Computed values

crystal, system, method, remark, calculated mean energy of the 2nd-lowest spin-minority impurity band within the band gap above the VB edge [eV], calculated lowest energy of the second-lowest minority-spin intragap impurity band above the VB edge [eV], calculated upper edge of the second-lowest minority-spin in-gap impurity band relative to the VBM [eV], occupancy of the second-lowest minority-spin band of impurity states in the forbidden gap [%], on-site O weight of the second-lowest spin-minority impurity band within the band gap [%], projection of the second-lowest minority-spin in-gap impurity band onto the atoms adjacent to O [%]
"O-substituted 4H-SiC (P63mc, 2.78% of Si atoms replaced, dopant density 1.3×10²¹ cm⁻³)", "dopants neutral and periodically repeated, site with 4 C nearest neighbours (hexagonal), cell held at the undoped r2SCAN lattice, Wyckoff site symmetry m, SOC off", r2SCAN, "not checked against measurements; another form is close in energy, and other methods may prefer it", 2.44, 2.16, 2.78, 0.0, 10, 47